Simulation summary

formula  case  method  remark  result
amorphous form of InGaZnO4  O atom (neighbours Ga at 1.89 Å (which has 4 O), Zn at 2.05 Å (3 O), In at 2.18 Å (6 O), Zn at 2.23 Å (4 O); 3.64 Å from the defect) at an O vacancy holding one H (charge +1; as H on metal; the missing O was bonded to 2 Ga and 1 Zn; nearest metals Ga at 1.8 Å, Zn at 2.0 Å, Ga at 2.8 Å, Zn at 3.2 Å and In at 3.3 Å)  LAK on r2SCAN geometries  such values missed their lab check; a learned potential made the glass  quadrupole coupling C_Q of ¹⁷O 2.22 MHz; field-gradient asymmetry η 0.82
a-In–Ga–Zn–O with cation ratio In:Ga:Zn = 1:3:2  O atom (bonded to 1 In, 2 Ga and 1 Zn; 2.80 Å from the defect) at an O vacancy holding two H (charge +2; as one H on metal and a hydroxyl; the missing O was bonded to 1 Ga and 3 Zn; nearest metals Ga at 1.7 Å, Zn at 2.1 Å, Zn at 2.2 Å, Zn at 2.7 Å and Ga at 3.0 Å)  LAK on r2SCAN geometries  such values missed their lab check; a learned potential made the glass; includes a lasting rearrangement of the glass  quadrupole coupling C_Q of ¹⁷O 2.36 MHz
a-In–Ga–Zn–O with cation ratio In:Ga:Zn = 5:1:6  O atom (bonded to 2 In, 1 Ga and 1 Zn at 1.89 to 2.28 Å), non-defective cell, melt-quench realization 3  r2SCAN with semicore states  such values missed their lab check; a learned potential made the glass  quadrupole coupling C_Q of ¹⁷O 3.06 MHz
amorphous In-Zn oxide (In:Zn = 1:3)  O atom (bonded to 2 In and 2 Zn; 3.90 Å from the defect) (the lower in coupling of 2 such) at an O vacancy holding one H (charge -1; as H on metal; the missing O was bonded to 1 In and 3 Zn; nearest metals In at 1.4 Å, Zn at 1.8 Å, Zn at 2.1 Å, Zn at 2.7 Å and Zn at 3.3 Å)  LAK on r2SCAN geometries  such values missed their lab check; a learned potential made the glass; it may ionize in a larger cell; metals trap two of the electrons, and in HSE06 such forms are almost never as stable as charge +1; the sign means little, as η is near 1  quadrupole coupling C_Q of ¹⁷O -2.40 MHz
amorphous In-Ga-Zn oxide (In:Ga:Zn = 10:1:1)  O atom (bonded to 3 In and 1 Zn; 3.17 Å from the defect) at an O vacancy holding two H (charge +2; as one H on metal and a hydroxyl; the missing O was bonded to 2 In, 1 Ga and 1 Zn; nearest metals In at 2.1 Å, Zn at 2.2 Å, In at 2.2 Å, Ga at 2.4 Å and Ga at 3.7 Å)  DFT (r2SCAN)  such values missed their lab check; a learned potential made the glass; the sign means little, as η is near 1  quadrupole coupling C_Q of ¹⁷O -1.61 MHz; field-gradient asymmetry η 0.96
a-In–Ga–Zn–O with cation ratio In:Ga:Zn = 1:1:4  O atom (bonded to 3 In and 1 Zn; 3.60 Å from the defect) at interstitial H (charge -1; as a hydroxyl; nearest metals Zn at 2.2 Å, Zn at 2.7 Å, In at 2.7 Å, Zn at 2.7 Å and Zn at 2.8 Å)  LAK on r2SCAN geometries  such values missed their lab check; a learned potential made the glass; it may ionize in a larger cell; metals trap two of the electrons, and in HSE06 such forms are almost never as stable as charge +1  quadrupole coupling C_Q of ¹⁷O -1.86 MHz